DFT results

With DFT-HSE06, we obtain for a (110)-oriented Heusler YCu2In surface (9.2 Å thick film) (remark: doubtful: the cells may differ in a second way, such as a distortion that only some of them made, so their differences needn't come from the stated change) an electronic DOS in a window of about ±0.2 eV centered on the Fermi energy of 0.398 states/eV per atom.